Q: What does r2SCAN+rVV10 give for Hg11 Te12 (space group #25)?
A: The calculated density is 7.82 g/cm^3, the energy relative to competing phases is 57 meV per atom, the atomization energy per atom is 1.76 eV atom⁻¹ and the DOS at E_F is 0.25 per eV per atom.

Q: What does r2SCAN+rVV10 give for Na2 Sb1 Sc1 Te4 (space group #10)?
A: The calculated density is 5.03 g/cm^3, the energy relative to competing phases is 2 meV per atom and the atomization energy per atom is 3.38 eV atom⁻¹.

Q: What does r2SCAN+U give for Al2 Ni7 O10 (space group #51)?
A: The calculated density is 5.93 g/cm^3 and the energy relative to competing phases is 28 meV per atom.

Task: estimate the r2SCAN+rVV10 result for Al2 Ir1 Mg1 (space group #123).
Answer: calculated density 6.93 g/cm^3, energy relative to competing phases 213 meV per atom, atomization energy per atom 4.67 eV atom⁻¹ and DOS at E_F 0.35 per eV per atom